Computed values

rev-vdW-DF2//r2SCAN+rVV10 gives the reaction CH3O3S* + H* → MeSO3H at a full inhibitor layer of methanesulfonic acid (bound by MeSO3H + NH2* → CH3SO3* + NH3; 3.4 per nm²) on amorphous Si3N4 with 4.3 NH2 and 4.3 NH per 100 Å² of surface (1.16 nm² cell) (remark: r2SCAN+rVV10 missed its lab check on layers' densities and losses; a lower path may exist; its edge-sharing tetrahedra may be unusually reactive; one patch of a glass that a learned potential made; the slab has a lower form) an activation barrier of 3.01 eV.

DFT (LDA) predicts that Sr and Ge co-doped wurtzite GaN (12.5% and 12.5% of cation sites, respectively) (stress-free, one quasi-random Ga36Sr6Ge6N48 cell) (remark: not checked against measurements) has an electromechanical coupling kt² of 1.9 %.